Computed values

| formula | symmetry | system | method | result |
|---|---|---|---|---|
| Pd3Rh | I4/mmm | - | PBEsol+DMFT | largest long-lived d-shell local moment in the paramagnetic state 0.437 Bohr magnetons; maximum instantaneous local moment of a d shell 1.321 Bohr magnetons; quasiparticle mass renormalization 1.347 |
| S4SbV | C2/m | - | PBEsol+DMFT | largest long-lived d-shell local moment in the paramagnetic state 1.525 Bohr magnetons; maximum instantaneous local moment of a d shell 2.163 Bohr magnetons; quasiparticle mass renormalization 3.236 |
| GeNi2PY | I4mm | Si_{Ge}, 1 in 5 | PBEsol+DMFT | largest long-lived d-shell local moment in the paramagnetic state 0.055 Bohr magnetons; maximum instantaneous local moment of a d shell 0.973 Bohr magnetons |
| HfIr2Mn | Fm-3m | Rh_{Ir}, 1 in 16 | PBEsol+DMFT | largest long-lived d-shell local moment in the paramagnetic state 4.030 Bohr magnetons; maximum instantaneous local moment of a d shell 4.122 Bohr magnetons |
| trirutile-type nickel tantalate | - | Sb_{Ta}, 1 in 8 | PBEsol+DMFT | largest long-lived d-shell local moment in the paramagnetic state 1.869 Bohr magnetons; maximum instantaneous local moment of a d shell 1.908 Bohr magnetons |
| La2MoO6 | I41/acd | Co_{Mo}, 1 in 4 | PBEsol+DMFT | largest long-lived d-shell local moment in the paramagnetic state 0.041 Bohr magnetons; maximum instantaneous local moment of a d shell 1.407 Bohr magnetons |
| CrPt3 | P63/mmc | - | PBEsol+DMFT | largest long-lived d-shell local moment in the paramagnetic state 3.579 Bohr magnetons; maximum instantaneous local moment of a d shell 3.812 Bohr magnetons |
| BaNbO8P2 | C2/m | - | PBEsol+DMFT | largest long-lived d-shell local moment in the paramagnetic state 0.936 Bohr magnetons; maximum instantaneous local moment of a d shell 1.487 Bohr magnetons |